Calculated properties

* triclinic Sc23GeSe24S24 (space group P1): DFT (r2SCAN) theoretical density 4.04 g/cc, cohesive energy (E_coh) 4.80 eV atom⁻¹
* orthorhombic ordered Bi2Se1.5S1.5 (space group Pmc21): r²SCAN+D4 theoretical density 7.24 g/cc, energy above the lowest-energy combination of other phases 12 meV/atom
* CaCoO(AsO4) (space group C2/c): DFT (r2SCAN) theoretical density 4.46 g/cc, energy above the lowest-energy combination of other phases 31 meV/atom, cohesive energy (E_coh) 4.93 eV atom⁻¹
* Co5MnAu6O12 (space group C2/m): hybrid DFT (HSE06) theoretical density 10.71 g/cc, energy above the lowest-energy combination of other phases 36 meV/atom
* tetragonal Ta4BeSi3As4 (space group P-4m2): DFT (r2SCAN) theoretical density 9.78 g/cc, energy above the lowest-energy combination of other phases 62 meV/atom, cohesive energy (E_coh) 5.53 eV atom⁻¹, electronic DOS g(EF) 0.27 per eV per atom
* tetragonal LaCoGe (space group P4/nmm): DFT (r2SCAN) theoretical density 7.09 g/cc, energy above the lowest-energy combination of other phases 35 meV/atom, cohesive energy (E_coh) 4.78 eV atom⁻¹, electronic DOS g(EF) 0.35 per eV per atom
* hexagonal LiCdAlF6 (space group P6322): r²SCAN+rVV10 theoretical density 4.30 g/cc, energy above the lowest-energy combination of other phases 12 meV/atom, cohesive energy (E_coh) 4.63 eV atom⁻¹
* TlTiTe2 (space group P63/mmc): DFT (r2SCAN) theoretical density 7.19 g/cc, energy above the lowest-energy combination of other phases 26 meV/atom, cohesive energy (E_coh) 3.48 eV atom⁻¹, electronic DOS g(EF) 0.30 per eV per atom
* monoclinic NaOH (space group P21/c): r²SCAN+rVV10 theoretical density 2.32 g/cc, energy above the lowest-energy combination of other phases -119 meV/atom, cohesive energy (E_coh) 3.58 eV atom⁻¹; vs experiment: NaOH (Cmcm): density 2.03 g/cm³, cohesive energy 999.75 kJ/mol (298 K)
* orthorhombic HfZr11Si6 (space group Fmm2): DFT (r2SCAN) theoretical density 6.45 g/cc, energy above the lowest-energy combination of other phases 1 meV/atom, cohesive energy (E_coh) 6.21 eV atom⁻¹, electronic DOS g(EF) 0.43 per eV per atom
* trigonal VS2 (space group P-3m1): rev-vdW-DF2 theoretical density 3.81 g/cc, energy above the lowest-energy combination of other phases 9 meV/atom, electronic DOS g(EF) 0.76 per eV per atom
* orthorhombic Ba3AuI5 (space group Pnma): r²SCAN+rVV10 theoretical density 5.76 g/cc, cohesive energy (E_coh) 3.81 eV atom⁻¹
* LiMg3V3O7 (space group R3): DFT (r2SCAN) theoretical density 4.42 g/cc, energy above the lowest-energy combination of other phases 9 meV/atom, cohesive energy (E_coh) 5.55 eV atom⁻¹
* trigonal PdAuRe2N4 (space group P-3m1): DFT (r2SCAN) theoretical density 13.30 g/cc, energy above the lowest-energy combination of other phases -5 meV/atom, cohesive energy (E_coh) 5.33 eV atom⁻¹, electronic DOS g(EF) 0.12 per eV per atom
* rhombohedral ordered W0.5Mo0.5O3 (space group R3): r²SCAN+U theoretical density 5.82 g/cc, energy above the lowest-energy combination of other phases 19 meV/atom
* tetragonal ordered Hf0.25Zr0.75O2 (space group I-42m): DFT (r2SCAN) theoretical density 7.14 g/cc, energy above the lowest-energy combination of other phases 32 meV/atom, cohesive energy (E_coh) 7.57 eV atom⁻¹
* monoclinic Na2HfTe3 (space group C2/m): r²SCAN+rVV10 theoretical density 5.76 g/cc, energy above the lowest-energy combination of other phases -50 meV/atom, cohesive energy (E_coh) 3.84 eV atom⁻¹
* rhombohedral BiIn4Te3 (space group R-3m): r²SCAN+rVV10 theoretical density 7.32 g/cc, energy above the lowest-energy combination of other phases 41 meV/atom, cohesive energy (E_coh) 2.86 eV atom⁻¹, electronic DOS g(EF) 0.30 per eV per atom
* monoclinic ordered Hg0.3Cd0.7F2 (space group C2/m): r²SCAN+rVV10 theoretical density 7.41 g/cc, energy above the lowest-energy combination of other phases 4 meV/atom, cohesive energy (E_coh) 3.24 eV atom⁻¹
* cubic UZr3C4 (space group I4132): DFT (r2SCAN) theoretical density 8.51 g/cc, energy above the lowest-energy combination of other phases -6 meV/atom, cohesive energy (E_coh) 7.46 eV atom⁻¹, electronic DOS g(EF) 0.28 per eV per atom
* L-SbOF (space group Pnma): rev-vdW-DF2 theoretical density 5.17 g/cc, energy above the lowest-energy combination of other phases 8 meV/atom
* hexagonal Cs6AlSb3 (space group P63/mmc): r²SCAN+rVV10 theoretical density 4.48 g/cc, energy above the lowest-energy combination of other phases 27 meV/atom, cohesive energy (E_coh) 2.29 eV atom⁻¹, electronic DOS g(EF) 0.07 per eV per atom
* orthorhombic HfSnO4 (space group Pmmm): DFT (r2SCAN) theoretical density 8.10 g/cc, energy above the lowest-energy combination of other phases 23 meV/atom, cohesive energy (E_coh) 6.31 eV atom⁻¹
* triclinic Ba6Mg11F34 (space group P-1): DFT (r2SCAN) theoretical density 4.30 g/cc, energy above the lowest-energy combination of other phases 2 meV/atom, cohesive energy (E_coh) 5.16 eV atom⁻¹
* Cr3Nb9S16 (space group P-6): DFT (r2SCAN) theoretical density 4.63 g/cc, energy above the lowest-energy combination of other phases 108 meV/atom, cohesive energy (E_coh) 5.29 eV atom⁻¹, electronic DOS g(EF) 0.36 per eV per atom
* Ba2PdGe (space group P21/m): DFT (r2SCAN) theoretical density 5.84 g/cc, energy above the lowest-energy combination of other phases 18 meV/atom, cohesive energy (E_coh) 3.69 eV atom⁻¹, electronic DOS g(EF) 0.11 per eV per atom
* Cd(OH)F (space group P212121): DFT (r2SCAN) theoretical density 5.37 g/cc, energy above the lowest-energy combination of other phases -37 meV/atom, cohesive energy (E_coh) 3.48 eV atom⁻¹
* rhombohedral ordered Sn0.125Ge0.875Te (space group R3m): r²SCAN+rVV10 theoretical density 6.13 g/cc, energy above the lowest-energy combination of other phases 30 meV/atom, cohesive energy (E_coh) 3.31 eV atom⁻¹
* Pb2MgZn7Sn2O8 (space group P1): r²SCAN+rVV10 theoretical density 6.84 g/cc, energy above the lowest-energy combination of other phases 115 meV/atom, cohesive energy (E_coh) 3.83 eV atom⁻¹, electronic DOS g(EF) 0.12 per eV per atom
* orthorhombic Lu3Cu3AlSi2 (space group Cmc21): DFT (r2SCAN) theoretical density 8.39 g/cc, energy above the lowest-energy combination of other phases 34 meV/atom, cohesive energy (E_coh) 4.77 eV atom⁻¹, electronic DOS g(EF) 0.25 per eV per atom
* rhombohedral Ti13P2S27 (space group R3): HSE06+D3 theoretical density 3.13 g/cc, energy above the lowest-energy combination of other phases 97 meV/atom
* V6MoS14 (space group P63/m): r²SCAN+D4 theoretical density 3.78 g/cc, electronic DOS g(EF) 0.279 per eV per atom